Computed values

Formula & Space group & Case & Method & Remark & Result \\
\hline
monoclinic HfO2(010) between TiN(001) electrodes & - & O atom (bonded to 3 Hf at 2.12 to 2.18 Å and 1 Ti at 2.25 Å; 5.1 Å from the defect's centre; 2.2 Å into the monoclinic HfO2(010) from the electrode's outer plane) at an O vacancy (4.2 Å into the monoclinic HfO2(010) from the electrode's outer plane) in a stack & LAK ΔSCF on r2SCAN geometries & atoms' shifts narrowly missed their lab check; one small model of the interface; the stack has a lower, rebuilt form; atoms move off their sites; the oxide's binding energies are probably too high & BE(O 1s) from the Fermi level after calibration against a single measured line 531.77 eV \\
amorphous oxide with a metal composition of In:Ga:Zn = 3:1:2 & - & O vacancy (charge +1; the missing O was bonded to 1 In, 1 Ga and 2 Zn; nearest metals Zn at 2.1 Å, Zn at 2.1 Å, In at 2.5 Å, Ga at 2.9 Å and Ga at 3.2 Å) & LAK on r2SCAN geometries & not checked against measurements; a learned potential made the glass; it may ionize in a larger cell; this form is never the stable one in HSE06 & square root of the second central moment of the full EPR spectrum due to In, Ga and H hyperfine interactions 34.1 mT; rms width of the whole ESR spectrum from In, Ga and H hyperfine coupling with the dominant nucleus omitted 29.1 mT; spin PR (fraction of the ~170-atom supercell) 0.080 \\
WF6 on the 2×1 reconstructed Ge(100) surface terminated by one Cl per dimer atom & - & coverage 0.78 per nm², intact & RPBE-D3//r2SCAN+rVV10 & not checked against measurements & adsorption energy (negative if bound) -0.19 eV \\
monoclinic HfO2 & P21/c & Ru on Hf's site, net spin 0 μB at charge -2 and 1 μB at charge -3 & HISS & a lower electronic state was found; one charge is never the lowest (negative U); the carrier changes its orbital on the way; one vibration describes it poorly; the host also self-traps holes; from an extrapolated curve; such barriers missed their lab check, and real ones can be far lower & Marcus barrier for valence-band hole capture by the -3 charge state 1.48 eV \\
P42/nmc tetragonal Hf0.5Zr0.5O2, La on 12.5% of cation sites, compensating O vacancies on 3.12% of O sites & - & clamped to the polar phase's (001) plane at 0% biaxial strain, in its own lowest orientation, one quasi-random Hf14Zr14La4O62 cell & DFT (LDA) & not checked against measurements; the tetragonal cell is distorted, and is tetragonal only on average & shortest cell edge in the pseudocubic setting 5.067 Å; intermediate pseudocubic lattice constant 5.093 Å; largest of the three pseudocubic cell lengths 5.228 Å \\
amorphous indium-zinc oxide (1:1 In:Zn) & - & O atom (bonded to 1 In and 2 Zn at 1.96 to 2.03 Å), defect-free, quenched sample 1 & LAK on r2SCAN geometries & such values missed their lab check; a learned potential made the glass; the sign means little, as η is near 1 & electric quadrupole coupling constant C_Q of the O-17 nucleus 2.78 MHz \\
InGaZnO4 (IGZO) & #10 & pair made of Al on the Ga site and a Ga monovacancy, Ga and Zn ordered in rows, charge -2, spin 1/2, about Cs symmetry & DD-PBE0 on HSE06 geometries & - & total aluminum spin population -0.01 electrons; total gallium spin population 0.00 electrons; total indium spin population 0.00 electrons; total oxygen spin population 1.01 electrons; total zinc spin population 0.00 electrons \\
clean Si(001)-(2×1) surface & - & band of the Si-H stretch of SiH3 bonded to C (the higher in wavenumber of 2 such; one mode per cell) at the reacting site after the step SiH4(g) → SiH3* + H* (at the two atoms of one dimer (bare Si and bare C)), 2.4 nm² cell & DFT-PBEsol & the product may have lower forms & average bond length for the stretching mode 1.499 Å \\
Au_4 cluster adsorbed on bare tetragonal W2N(001) adopting the β-Mo2N structure & - & lowest form found, unreacted with the surface & DFT-PBEsol & the same calculation in r2SCAN+rVV10 missed its lab check; the surface is metastable, as it has a lower form & binding energy per atom relative to isolated adatoms (positive = bound) -0.11 eV; reaction energy for cluster(N) → cluster(N−1) + isolated adatom, all adsorbed 0.13 eV; ΔE per atom relative to bulk metal -0.35 eV; energy released per atom on forming the adsorbed cluster from free gas-phase atoms (positive if exothermic) 4.09 eV; splitting energy into 2-atom + 2-atom adsorbed clusters 2.09 eV \\
β-gallium oxide & #12 & native Ga interstitial, charge +2, spin 1/2, about Cs symmetry, nucleus: Ga with 4 O at 1.82 to 2.13 Å and 1 Ga at 2.49 Å, part of the defect and with the most spin & DFT-HSE06 & this charge is never the stable one; the isotropic part lacks core polarization & ⁶⁹Ga isotropic hyperfine coupling 2219 MHz; axial hyperfine coupling constant b of ⁶⁹Ga (with A∥ = a + 2b) 72.7 MHz \\
the reaction SiCl2I* → SiCl2* + I* on Si-terminated CoSi2(111) & - & - & rev-vdW-DF2 & this method missed its lab check & activation energy (E_a) relative to the adsorbed reactant state 0.04 eV \\
the reaction SiF3CH3* → CH3* + SiF3* on W(110) & - & - & harmonic transition-state theory on rev-vdW-DF2 & this method missed its lab check on barriers; DFT didn't follow the whole path & log10(k_1/s⁻¹), forward step, T = 200 °C 5.5; log10(k_1/s⁻¹), forward step, T = 300 °C 6.4; log10(k_1/s⁻¹), forward step, T = 400 °C 7.0; common logarithm of the rate constant of the back reaction in s⁻¹ per site, at 300 °C and unit coverages -2.4; log10 of the reactive sticking probability at 300 °C -6.7 \\
scission of chemisorbed Ta(CH3) into adsorbed Ta and adsorbed CH3 on Si-terminated TaSi2(10-12) & - & - & optB88-vdW//rev-vdW-DF2 & the same calculation in rev-vdW-DF2 missed its lab check; an earlier saddle may be higher; no saddle, and the path may rise further; the top lies below the separated reactants or products & energy of the highest point on the proposed path relative to the adsorbed reactant 0.41 eV \\
gas-phase reaction SeCl(NEtMe) → SeCl + NEtMe & - & - & ωB97M(2)//PBE0-D3(BJ) & not checked against measurements & ΔH_diss(298 K) of the bond 239.4 kJ/mol \\
(21-31) twin in hcp Ru with Cu atoms at the boundary & - & substituting for Ru, 1.07 solute atoms per nm² & DFT-r2SCAN & - & shortest Cu–Ru interatomic distance 2.40 Å; Bader-analysis charge state of the copper solute (negative = electrons gained) 0.02 e; expansion normal to the boundary relative to the clean boundary -0.03 Å \\
Si–C bond cleavage in the SiC or SiCO cluster model Si(CH2SiH3)F2-CH2SiH3 by OH⁻ in aqueous solution & - & 3 further explicit waters, etchant at 1 mol/L, associative path & ωB97M-V/SMD//B3LYP-D4 & this method missed its lab check; the change with temperature is unreliable & Gibbs free energy barrier at 80 °C (largest rise from the reactants or any preceding minimum) 121.0 kJ/mol; base-10 logarithm of the per-bond Eyring rate in s⁻¹ at 80 °C and an etchant concentration of 1 mol L⁻¹ -5.0 \\